Calculated properties

crystal  space group  theory  formation energy [eV/atom]  measured
cobalt monosilicide  #225  PBEsol  0.05  CoSi (FeSi type, P213): formation enthalpy = -24 kcal/mol